DFT results

SbP5 (Cm), Ge substituting for P (site 2 of 5), 1 in 30; LDA; theoretical gap between filled and empty levels: 0.000 eV
CdMg2O5Zn2 (Imm2, #44), substitutional Mn impurity at the Zn site (site 1 of 2), 1/10 substitution; PBEsol; theoretical gap between filled and empty levels: 0.000 eV
TlSe-type In0.5Ga0.5Te, substitutional Au impurity at the In site, 25% Au doping; r2SCAN; theoretical gap between filled and empty levels: 0.000 eV
Pb4SSe2Te (P2/m, #10), neutral antisite Te on the Pb sublattice (next to 1 S, 3 Se and 2 Te), supercell of 32 atoms; LDA; theoretical gap between filled and empty levels: 0.000 eV
HgTe (P3221), Mn substituting for Hg, 1 in 12; PBEsol; theoretical gap between filled and empty levels: 0.077 eV
Pt3S3Se5Ti (Cm, #8), neutral vacant Se site (site 5 of 5), supercell of 24 atoms; optB86b-vdW; theoretical gap between filled and empty levels: 0.000 eV
AlInPSb (R3m, #160), substitutional Ge impurity at the In site (next to 4 Sb), 1/8 substitution; HSE06; theoretical gap between filled and empty levels: 0.000 eV
AsGaInSb (Cm, #8); HSE06; theoretical gap between filled and empty levels: 0.115 eV
MnI2O6 (P21), N substituting for O (site 6 of 6), 8.33% N; DD-r²SCANH (remark: not the ground state); theoretical gap between filled and empty levels: 2.233 eV; net spin moment of the cell: 9 μB; largest spin moment on one atom: 4.568 μB
Ga8As7Sb (P3m1); PBEsol; theoretical gap between filled and empty levels: 0.000 eV
Ga2In3P4Sb (P1, #1), neutral antisite Ga on the Sb sublattice, supercell of 40 atoms; r²SCAN+rVV10 (remark: doubtful); theoretical gap between filled and empty levels: 0.097 eV
Hg7Se2Te5 (Cm), Sb substituting for Se (site 1 of 2), 1 in 6; HSE06; theoretical gap between filled and empty levels: 0.000 eV
Ge3Si4 (R-3m, #166), neutral Ge self-interstitial, supercell of 42 atoms; r2SCAN; theoretical gap between filled and empty levels: 0.124 eV
α-quartz SiO2 (P3221), Fe substituting for Si, 1 in 9; HSE06; theoretical gap between filled and empty levels: 2.300 eV; net spin moment of the cell: 4 μB; largest spin moment on one atom: 3.234 μB
Ir3In7 (Im-3m); HSE06; theoretical gap between filled and empty levels: 0.000 eV
CdPb2S4Sn (Pmm2, #25); HSE06; theoretical gap between filled and empty levels: 0.156 eV